Calculated properties

r2SCAN ΔSCF on r2SCAN+rVV10 geometries predicts that a surface Ru atom (bonded to 9 Ru, and to N of the adsorbate; 1.2 Å below the adsorbate-free surface's top heavy atom) beside intact adsorbed MeNH2 on Ru(0001) slab with an ordered (2×2) overlayer of O adatoms in threefold hcp positions (¼ monolayer) (θ = 0.99 nm⁻²) (remark: its lab check passed, but had no case like this) has a Ru 3d5/2 binding energy (referenced to the Fermi level, calibrated to one measured line) of 279.72 eV, a binding energy offset of the ruthenium 3d5/2 photoemission peak from the substrate's own peak of -0.28 eV, an initial-state contribution to the Ru 3d5/2 core-level shift relative to the substrate peak of -0.26 eV and a final-state term of ΔEB(Ru 3d5/2) relative to the substrate peak of -0.02 eV.